First-principles data

## orthorhombic Zn₃Zr₂ in Cmcm
r²SCAN results
mean Bader charge on zirconium atoms: 1.22 e
mean Bader charge on zinc atoms: -0.81 e

## orthorhombic Au₅SnSr₆ in Immm
r²SCAN results
ΔEf: -0.75 eV atom⁻¹